B1 LiBr (under 6 GPa) was studied in r2SCAN, where its a-axis lattice constant equals 5.192 Å, its theoretical density equals 4.122 g cm⁻³, its mean distance to the closest neighbouring atom equals 2.596 Å, its shortest Li nearest-neighbour distance equals 2.596 Å, its longest Li–neighbour distance in the first coordination sphere equals 2.596 Å and its relative volume change equals -13.89 %. Experiment gives LiBr (Fm-3m) at ambient pressure a density of 3.47 g/cm³ (single crystal, 298 K). Experiment gives LiBr (rock-salt, Fm-3m) at ambient pressure a = 5.5 Å (powder X-ray diffraction).

PdPtSi2 (Pmn21, No. 31) was studied in r2SCAN, where its longest Pd–neighbour distance in the first coordination sphere equals 2.924 Å.